Task: estimate the DD-r2SCANH result for C$_{2}$H$_{8}$FN$_{4}$O$_{4}$P (Cc) ([001] axis strained uniaxially by -2.4%).
Answer: calculated band gap 9.26 eV

Q: What does HLE16 give for MgHg3Se3Te (P3m1) (remark: doubtful: so small a gap may close between the k-points)?
A: The calculated band gap is 0.04 eV.

Task: estimate the optB86b-vdW result for ZrMo$_{3}$S$_{6}$Te$_{2}$ (P3m1).
Answer: calculated band gap 0.00 eV

Task: estimate the PBEsol result for Ag$_{12}$In$_{3}$Bi (Im$\bar{3}$m) ([001] axis strained uniaxially by -2.4%).
Answer: calculated band gap 0.00 eV